DFT results

Task: estimate the DFT (PBE) result for a nanosheet of Sb4S3Te3.
Answer: calculated maximum bandgap in the neighbourhood of the Fermi energy 0.588 eV and calculated energy gap between occupied and unoccupied states 0.588 eV

Q: What does PBE+D3(BJ) give for W2Mo2Se6TeS (space group No. 156)?
A: The conduction-band effective mass is 0.70 m_0.

Q: What does DFT (PBE) give for Nb substituting for Ta in ZrTaCN (space group R3m) (under +4.5% of biaxial strain in the (0001) plane, 14.3% Nb)?
A: The a-axis length is 3.353 angstrom, the unit-cell parameter c is 15.28 angstrom, the avg. dopant–NN distance (6 neighbors) is 2.315 angstrom and the atomic volume change ΔΩ/Ω0 is 0.053 %.

Q: What does SevenNet-l3i5+D3(BJ) (machine-learned potential) give for Sc2AsPO8 (space group No. 119)?
A: The K0 is 159 GPa.

Q: What does PET-OMat-S+D3(BJ) (machine-learned potential) give for Hg3Zn2SeTe4 (space group Cm)?
A: The modulus of rigidity (Hill average) is 15.99 GPa, the polycrystalline Young's modulus (Hill) is 42.78 GPa, the Voigt-Reuss-Hill Poisson ratio ν_VRH is 0.337, the isotropic aggregate VP is 3.032 km s⁻¹, the isotropic aggregate VS is 1.502 km s⁻¹ and the Debye temperature derived from elastic moduli is 159.8 K.

Task: estimate the r2SCAN+D3(BJ) result for the (010) Al5PAs3Sb surface (space group No. 8) (8.1 Å film).
Answer: E_vac − E_CBM 4.11 eV

Q: What does DFT (r2SCAN) give for Fe_Pd in PdCd3 (space group No. 221) (1 in 8) (remark: doubtful)?
A: The total magnetic moment per cell is 2.531 μB.

Task: estimate the DFT (r2SCAN) result for C_N in TaNbN2 (space group No. 174) (1 in 18) (remark: doubtful: it includes the strain energy of another functional's geometry).
Answer: substitution energy E_sub 1.52 eV

Task: estimate the MACE-MPA-0 (machine-learned potential) result for BiGaTe3 (space group No. 12).
Answer: modulus of rigidity (Hill average) 9.80 GPa, polycrystalline Young's modulus (Hill) 26.71 GPa, frequency of the highest optical mode at Γ in the computed cell 135.4 cm-1, Voigt-Reuss-Hill Poisson ratio ν_VRH 0.363, isotropic aggregate VP 2.571 km s⁻¹ and isotropic aggregate VS 1.193 km s⁻¹

Task: estimate the DFT (PBE) result for Pb4SnSe5 (space group No. 139) (remark: doubtful: it includes the strain energy of another functional's geometry).
Answer: ΔEf -0.55 eV/atom

Q: What does PBE+D3(BJ) give for LuTlAsCl (space group No. 160)?
A: The elastic constant C13 is 10.46 GPa, the elastic constant C33 is 26.36 GPa, the elastic constant C44 is 6.97 GPa and the Voigt-Reuss-Hill Poisson ratio ν_VRH is 0.260.

Q: What does DFT (PBEsol) give for the (0001) hexagonal lutetia surface (17.2 Å film)?
A: The mean nearest-neighbour distance is 2.217 angstrom, the slab thickness between the outermost nuclei is 15.61 angstrom and the min. internuclear distance is 2.142 angstrom.